Calculated properties

dielectric-dependent PBE0 run on a-Hf0.7Si0.3O1.45N0.36 gate dielectric on GaN (remark: a learned potential made the glass) finished: calculated insulator bandgap E_g = 5.268 eV
r2SCAN+rVV10 run on Ni(001) on Pd2Si(11−21) (Fe2P structure) finished: interlayer distance at the interface = 1.57 Å
r2SCAN+rVV10 run on cubic LiF(100) deposited on trigonal AgScSe2(0001) finished: ideal work of separation = 0.39 J/m2, shortest distance across the interface = 2.41 Å, interface dipole potential = -0.65 eV
r2SCAN+rVV10 with HSE06 band edges run on cubic VTc(111) contact on rhombohedral Ca2PI(0001) (remark: this method failed a lab check: a barrier's change between two metals on one substrate) finished: n-SBH = 1.32 eV, p-SBH = 1.00 eV
dielectric-dependent PBE0 run on a-Nb0.8Hf0.2O2.4 gate dielectric on Ge (remark: a learned potential made the glass; this method failed its lab check) finished: calculated insulator bandgap E_g = 5.138 eV
r2SCAN meta-GGA run on C54-TiSi2(010) contact on Si(001) with B_Si at the interface, 1.35×10¹⁴ cm⁻² (remark: another sort of site lies lower; the contact is strongly strained; an idealized interface; this method failed its lab check) finished: relative energy when substituting for Si in the bulk-like region of Si (main interface site = 0) = 1.00 eV, ΔE (substituting for Si in Si atomic layer 7, with respect to the main interfacial site) = 0.79 eV, energy for Si-site substitution in the third atomic layer of Si with respect to the main interfacial site = 0.39 eV, site energy when replacing a host atom in the second silicon atomic layer, with the main interface site taken as zero = 0.00 eV, ΔE vs. main interface site (Si site, atomic layer 1 of Si) = 0.49 eV, energy difference, interfacial interstitial minus principal interface site = 0.10 eV
r2SCAN with HSE06 band edges run on crystalline MoTiN2 on amorphous ZrO2 (remark: a learned potential made the glass; doubtful) finished: p-SBH = 4.202 eV
r2SCAN+rVV10 with HSE06 band edges run on rhombohedral Bi2Se3(0001) on top of orthorhombic DyCl3(001) (remark: 4f levels left out) finished: valence band offset of the film with respect to the substrate = 2.78 eV
r2SCAN+rVV10 with HSE06 band edges run on tetragonal Ni3P(101) contact on orthorhombic GeF2(101) (remark: this method failed a lab check: a barrier's change between two metals on one substrate) finished: n-SBH = 2.65 eV, p-SBH = 2.49 eV
r2SCAN with HSE06 band edges run on PtBi2 on AlN(0001) (remark: this method failed its lab check) finished: n-SBH = 2.80 eV, p-SBH = 2.80 eV
r2SCAN meta-GGA run on NbNi/a-HfSiO4 (remark: a learned potential made the glass) finished: work function of the metal surface exposed by separating the interface = 4.013 eV, unrelaxed interfacial separation energy per unit area = 1.608 J/m2
r2SCAN meta-GGA run on 3C-SiC(001) covered by NiZn finished: specific interface energy γ_i = 1.78 J/m2
r2SCAN+rVV10 run on tetragonal Ti5Te4(100) deposited on tetragonal BaCu2O2(100) finished: shortest distance across the interface = 1.92 Å, interface dipole potential = 1.14 eV
r2SCAN+rVV10 with HSE06 band edges run on 2D heterostructure WSTe/MoS2 finished: conduction band offset of the top layer with respect to the bottom layer = 1.104 eV
HSE06 with spin–orbit coupling run on interface of CdS with Hg0.375Mg0.625S0.9375Te0.0625, strained to CdS (001) finished: conduction band offset of the second layer with respect to the first layer = 0.137 eV, valence band offset of the first layer with respect to the second layer = -0.207 eV, calculated bandgap of the first layer = 2.109 eV, calculated bandgap of the second layer = 2.038 eV
r2SCAN with HSE06 band edges run on 3C-SiC(110) covered by RhGa (remark: this method failed its lab check) finished: n-SBH = 0.75 eV, p-SBH = 1.47 eV
r2SCAN+rVV10 run on cubic LaMg3(100) deposited on tetragonal TiAl(001) finished: ideal work of separation = 2.30 J/m2, shortest distance across the interface = 2.83 Å, work function difference (film minus the substrate) = -1.29 eV
r2SCAN+rVV10 run on P21 HfZrO4(001) [ferroelectric hafnia (100)] on I4/mmm Ba2ZrS4(001) finished: ideal work of separation = 1.01 J/m2, shortest distance across the interface = 2.65 Å, interface dipole potential = 1.70 eV
r2SCAN with HSE06 band edges run on 6H-SiC(0001) covered by Pd5In3 (remark: this method failed its lab check) finished: n-SBH = 1.37 eV, p-SBH = 1.54 eV
r2SCAN meta-GGA run on Pt3Ba/a-HfO2 (remark: a learned potential made the glass; this method failed a lab check: effective work function on HfO₂) finished: effective work function = 4.070 eV
r2SCAN+rVV10 run on monoclinic InGa3N4(010) [wurtzite (11-20)] deposited on TiO2(112) [I4_1/amd] finished: ideal work of separation = 1.96 J/m2, shortest distance across the interface = 1.86 Å, interface dipole potential = -1.21 eV
r2SCAN+rVV10 run on hexagonal VB2(10-12) deposited on trigonal Hf2N2S(0001) finished: shortest distance across the interface = 1.56 Å, interface dipole potential = -0.85 eV
r2SCAN+rVV10 run on cubic Nb(110) deposited on tetragonal Cu2ZnSiTe4(001) finished: shortest distance across the interface = 2.61 Å, interface dipole potential = 0.26 eV
r2SCAN+rVV10 with HSE06 band edges run on LaAlO3(10−14)/Be(0001) interface finished: n-SBH = 1.53 eV